Formula  System  Theory  Remark  Result
InVO<sub>4</sub>-V  Co atom occupying an In lattice site (Co<sub>In</sub>)  r²SCAN with HSE06 band edges  further charges may be stable  (−/0) CTL above the VBM 1.78 eV; (−/0) CTL below the CBM 1.25 eV
m-ZrO<sub>2</sub>  Nb-O pair (Nb<sub>Zr</sub>–O<sub>i</sub>)  HSE  Nb_Zr–O_i(-3) is lower with its parts further apart; the host may rearrange around Nb_Zr–O_i(-3)  (3−/2−) CTL above the VBM 4.99 eV; (3−/2−) CTL below the CBM 0.22 eV